{"formula": "ordered Ge1.5Si1.5N4", "sg": "R3", "case": "neutral native Si interstitial, 28-atom host supercell, chemical potentials taken from the elemental phases", "xc": "PET-OMat-S+D3(BJ) (machine-learned potential)", "E_f [eV]": 6.8}
{"formula": "brizziite (sodium antimonate)", "case": "(10-11) surface, t_film = 13.5 Å", "xc": "PBE0@PBE", "electron affinity χ [eV]": 3.9}